one-shot HSE06 on r2SCAN+rVV10 orbitals and geometries predicts that a free-standing (111) slab of polar orthorhombic (Pca21) ZrO₂ with 10 cation layers (c-axis polarization, 46 Å² cell, 4 H₂O added to each surface, 1 H⁺ relocated from the positively poled to the negatively poled surface) (remark: not checked against measurements; some molecules are loosely bound and turn easily; sensitive to the arrangement of H; the k-mesh can miss a band edge) has an E_ea relative to the bulk conduction-band edge (positively polarised face) of 1.49 eV and an E_vac − E_CBM(bulk) at the negative polar face of 0.44 eV. r2SCAN+rVV10 predicts that a free-standing (111) slab of polar orthorhombic (Pca21) HfO₂ with 4 cation layers (without surface passivation, polar axis along [001]) (remark: not checked against measurements; the k-mesh can miss a band edge) has an E_ea relative to the bulk conduction-band edge (positively polarised face) of 1.54 eV and an E_vac − E_CBM(bulk) at the negative polar face of 3.30 eV.